We ran SCAN on CNbW (P4/nmm, No. 129) and found that its near-Fermi-level density of states (DOS, window half-width ≈ 0.4 eV) is 0.481 states/eV per atom.

We ran vdW-DF-C09 on the (10-11) face of hcp Y (d_slab = 5.4 Å) and found that its near-Fermi-level density of states (DOS, window half-width ≈ 0.2 eV) is 2.229 states/eV per atom.

When the (0001) face of Ge (P63/mmc, No. 194) (d_slab = 7.4 Å) is calculated with DFT (PBEsol), the calculated band gap E_g is 0.00 eV.

When Cl_S (next to 3 Mo) in MoS4Ti (P-6m2, No. 187) (dopant: Cl, 6.25%) is calculated with r²SCAN+D3(BJ), the a is 3.248 Å, the length of lattice vector c is 12.04 Å, the average distance from the dopant site to its 3 nearest neighbors is 2.495 Å and the per-atom volume change ΔV/V_0 is -0.471 %.

We ran PBE+D3(BJ) on In_Sn (next to 3 Au and 3 Cu) in Au3CuSn4 (P-3m1, No. 164) (substitution level 1/16) (remark: doubtful: it includes the strain energy of another functional's geometry) and found that its substitution energy is -0.09 eV.

When the (110) face of 3C-CSi (12.4-Å-thick slab passivated with hydrogen) is calculated with DFT-LDA (remark: doubtful: it includes the strain energy of another functional's geometry), the surface formation energy with respect to the bulk and H2 molecules is -0.180 J/m².

When AlAs3Ga3Sb (R3m, No. 160) is calculated with GFN1-xTB (tight binding), the atomic volume is 24.6 Å^3/atom.

We ran PBE+D3 on a sheet of α-AuSe (C2/m) (2 layers) and found that its electron work function is 5.00 eV.